| Formula | Theory | Remark | Electron Schottky barrier [eV] | Hole Schottky barrier [eV] |
|---|---|---|---|---|
| CsCl-type SmRh(111) contact on cubic AlSb(111)B, lattice match 2 | r2SCAN+rVV10 with HSE06 band edges | this method failed a lab check: a barrier's change between two metals on one substrate; 4f levels left out | 0.981 | 0.573 |